Simulation summary

Q: What does GGA-PBEsol give for Rb2SiF6 [Fm-3m, no. 225]?
A: The lowest optical phonon at the zone centre (negative if imaginary) is 68.46 cm⁻¹.

Q: What does r²SCAN give for rock salt NbC?
A: The density of states within about 0.2 eV of the Fermi level is 0.354 states/eV per atom, the mean Fermi velocity is 8.419 10⁵ m/s, the Drude plasma energy (mean over directions) is 7.661 eV and the resistivity times mean free path, ρλ (mean over directions) is 7.157 10⁻¹⁶ Ω m².

Task: estimate the GGA-PBEsol result for α′-Ag3In [Pm-3m] (remark: without LO-TO splitting).
Answer: highest zone-center phonon 157 cm-1

Experimentally, PbF2 (Fm-3m) has a band gap of 5.0 eV (cubic).
Q: What does GLLB-SC give for PbF2 [Fm-3m, no. 225]?
A: The calculated band gap is 7.24 eV.